First-principles data

Within r²SCAN, O5 S1 Sr1 Ta2 (Cm) (remark: doubtful: the cell and its end members may not have kept one structure) is found to have a mixing energy relative to SrTa2O6 and SrTa2S6 in the P-31m structure of 8.853 meV per atom.
Within MACE-MPA-0 (machine-learned potential), Cd2 S2 Se3 Zn3 (Imm2) is found to have a cell volume per atom of 24.6 A^3/atom.
Fr2KLaI6 (francium potassium lanthanum iodide) (Fm-3m) was studied in SCAN (remark: doubtful: it includes the strain energy of another functional's geometry), where its formation energy equals -1.86 eV per atom.
As2 Cd2 P1 Sb1 Sn2 (C2) was studied in r²SCAN, where its cell volume per atom equals 29.1 A^3/atom.
Within optB88-vdW, Sr2CdBi2 (Cmc21) is found to have a cell volume per atom of 36.6 A^3/atom.
Within r²SCAN, BaCu4As2 (barium copper arsenide) (Cmmm) (+1.2% equibiaxial strain in (100)) is found to have a maximum distance from Ba to its first-shell neighbors of 3.796 Å and a perpendicular strain ε⊥ along the (100) normal of -0.729 %.
the W-Ru compound WRu3 (P63/mmc) was studied in r²SCAN+rVV10, where its cell volume per atom equals 13.9 A^3/atom.
Within PBEsol+D3(BJ), Ba2ZnH6 (barium zinc hydride) (P-3m1) (+2.4% equibiaxial strain in (0001)) (remark: without LO-TO splitting) is found to have a top zone-centre optical mode of 1217 cm-1.